First-principles data

Within LDA, ZnCl2 [R-3m] is found to have a calculated electronic band gap of 4.16 eV. CoCu [No. 187] (-0.8% biaxial strain in the (11-20) plane) was studied in LDA, where its calculated electronic band gap equals 0.00 eV.